Simulation summary

B6As (R-3m) by DD-r2SCANH with spin-orbit coupling => calculated E_gap 3.56 eV [observed: band gap 3.47 eV]
Cd2SiS4 (No. 121) by hybrid DFT (HSE06) => calculated E_gap 3.29 eV
2H-gallium arsenide by DD-RSH-CAM with spin-orbit coupling => calculated E_gap 1.44 eV [observed: GaAs (cubic, F-43m): band gap 1.4 eV (298 K)]
PuPd8 (No. 139) by DFT (r2SCAN) => calculated E_gap 0.00 eV
Cs2Sr(CO3)2 (No. 166) by hybrid DFT (HSE06) => calculated E_gap 6.27 eV
FeZrSbO6 (No. 149) by hybrid DFT (HSE06) => calculated E_gap 3.57 eV
IrAl3 (No. 194) by DFT (r2SCAN) => calculated E_gap 0.00 eV
Cd3ZnTe4 (No. 121) by B3LYP => calculated E_gap 1.57 eV